Simulation summary

low-density amorphous InGaZnO4 (5.53 g/cm³), O atom (bonded to 1 Ga and 2 Zn at 1.81 to 1.93 Å), no defects, quench #8
functional: r²SCAN with semicore states
remark: such values missed their lab check; a learned potential made the glass
quadrupole coupling C_Q of ¹⁷O: 4.33 MHz

amorphous In-Ga-Zn oxide (In:Ga:Zn = 2:1:1), O atom (bonded to 3 In and 1 Zn; 3.32 Å from the defect) at an O vacancy holding one H (charge +1; as H on metal; the missing O was bonded to 1 Ga and 2 Zn; nearest metals Ga at 1.9 Å, Zn at 2.0 Å, Zn at 2.8 Å, Zn at 3.0 Å and Zn at 3.3 Å)
functional: DFT (r2SCAN)
remark: such values missed their lab check; a learned potential made the glass
quadrupole coupling C_Q of ¹⁷O: 4.27 MHz
field-gradient asymmetry η: 0.10

amorphous In-Zn oxide (In:Zn = 1:2), O atom (bonded to 1 In and 3 Zn; 3.48 Å from the defect) at interstitial H (charge -1; as a hydroxyl; nearest metals Zn at 2.5 Å, Zn at 2.5 Å, In at 2.5 Å, Zn at 2.6 Å and Zn at 2.8 Å)
functional: HSE06 on r²SCAN geometries
remark: such values missed their lab check; a learned potential made the glass; metals trap two of the electrons, and in HSE06 such forms are almost never as stable as charge +1
quadrupole coupling C_Q of ¹⁷O: 2.26 MHz

amorphous indium zinc oxide with an atomic In:Zn ratio of 1:3, O atom (bonded to 4 In at 2.16 to 2.32 Å), no defects, quench #1
functional: DFT (r2SCAN)
remark: such values missed their lab check; a learned potential made the glass
quadrupole coupling C_Q of ¹⁷O: -2.22 MHz
field-gradient asymmetry η: 0.23

amorphous In-Ga-Zn oxide (In:Ga:Zn = 5:1:3), O atom (bonded to 1 Ga and 2 Zn; 3.17 Å from the defect) at an O vacancy (charge 0; the missing O was bonded to 1 Ga and 2 Zn; nearest metals Ga at 1.6 Å, Zn at 1.7 Å, Zn at 1.8 Å, In at 3.0 Å and Ga at 3.4 Å)
functional: DFT (r2SCAN)
remark: such values missed their lab check; a learned potential made the glass
quadrupole coupling C_Q of ¹⁷O: 5.19 MHz
field-gradient asymmetry η: 0.56

amorphous In-Ga-Zn oxide (In:Ga:Zn = 1:3:6), O atom (bonded to 2 In and 2 Zn; to 2 In and 1 Zn without the defect; 3.08 Å from the defect) at interstitial H (charge +1; as a hydroxyl; nearest metals Zn at 2.5 Å, In at 2.5 Å, Zn at 2.8 Å, In at 2.8 Å and Zn at 2.8 Å)
functional: DFT (r2SCAN)
remark: such values missed their lab check; a learned potential made the glass
quadrupole coupling C_Q of ¹⁷O: -3.56 MHz
field-gradient asymmetry η: 0.53

amorphous indium gallium zinc oxide with an atomic ratio of In:Ga:Zn = 1:3:2, O atom (bonded to 2 Ga and 1 Zn; 3.81 Å from the defect) at an O vacancy holding one H (charge -1; as H on metal; the missing O was bonded to 2 In and 1 Ga; nearest metals Ga at 1.8 Å, In at 1.8 Å, In at 2.0 Å, Ga at 3.2 Å and Ga at 3.2 Å)
functional: DFT (r2SCAN)
remark: such values missed their lab check; a learned potential made the glass; it may ionize in a larger cell; metals trap two of the electrons, and in HSE06 such forms are almost never as stable as charge +1
quadrupole coupling C_Q of ¹⁷O: 5.29 MHz
field-gradient asymmetry η: 0.56

amorphous Ga-Zn oxide (Ga:Zn = 1:2), O atom (bonded to 1 Ga and 3 Zn; 2.98 Å from the defect) at an O vacancy holding one H (charge +1; as H on metal; the missing O was bonded to 2 Ga and 1 Zn; nearest metals Ga at 1.7 Å, Zn at 2.9 Å, Ga at 3.0 Å, Zn at 3.4 Å and Zn at 3.4 Å)
functional: LAK on r²SCAN geometries
remark: such values missed their lab check; a learned potential made the glass; the sign means little, as η is near 1
quadrupole coupling C_Q of ¹⁷O: -3.23 MHz